- AuAg2Sr [#160]: GGA-PBEsol density of states within about 0.2 eV of the Fermi level 0.336 states/eV per atom, mean Fermi velocity 7.937 10⁵ m/s, shear modulus (Hill average) 21.40 GPa, Young's modulus (Hill average) 56.33 GPa, elastic constant C11 114.5 GPa, elastic constant C12 55.79 GPa
- ZnFe2Au [#123]: HSE bulk modulus 126 GPa
- Ru4ZrTi3 [#47]: PET-MAD-S 1.6 (machine-learned potential) shear modulus (Hill average) 88.70 GPa, Young's modulus (Hill average) 222.5 GPa, Poisson's ratio (Hill average) 0.254, longitudinal speed of sound in a polycrystal 5.569 km/s, transverse speed of sound in a polycrystal 3.197 km/s, elastic Debye temperature 426.0 K
- AlGa3P3Sb [#38]: r2SCAN0 (remark: doubtful: differences from other cells or methods may come from unequal k-meshes, smearings or other settings) computed band gap 1.86 eV
- Cu2AgPt [#225]: LDA density of states within about 0.2 eV of the Fermi level 0.292 states/eV per atom, mean Fermi velocity 8.176 10⁵ m/s
- K4IBrCl2F4 [Amm2]: GGA-PBEsol computed band gap 1.87 eV
- MgBa2SbO6 [#225]: SevenNet-0 (machine-learned potential) formation energy -2.29 eV/atom
- PbHf3O8 [#71], -3% (001) biaxial strain: GGA-PBEsol energy relative to the unstrained cell 39.84 meV/atom, mean in-plane stress, positive in tension -17.64 GPa
- Ca2AlSi [Amm2]: r²SCAN density 2.158 g/cm³, mean distance to the nearest neighbour 2.853 Å, lattice constant a 4.130 Å, lattice constant b 4.501 Å, lattice constant c 11.20 Å, mean distance from the Al site to its 2 nearest neighbours 2.536 Å
- NiRh2MgC [#123]: HSE lowest optical phonon at the zone centre (negative if imaginary) 125.1 cm⁻¹
- Sn2TiSr2BaO9 [#156]: GGA-PBEsol lowest optical phonon at the zone centre (negative if imaginary) -105.2 cm⁻¹
- Pb4SSe2Te [P-4m2]: PBEsol+U+SOC (remark: without LO-TO splitting) highest zone-center phonon 186 cm-1
- GaMnO3 [#194], lattice parameters set to NiGaO3 values: optB86b-vdW density of states within about 0.2 eV of the Fermi level 0.272 states/eV per atom, spin polarisation near the Fermi level 100 %, largest spin moment on one atom 3.721 μB
- AlAg4 [#71]: GGA-PBEsol bulk modulus 117 GPa
- InScYN3 [#107], +0.8% (001) biaxial strain: GGA-PBEsol energy relative to the unstrained cell 1.424 meV/atom, mean in-plane stress, positive in tension 2.390 GPa
- GaCuTiSc [#99]: HSE12 volume 16.4 Å³/atom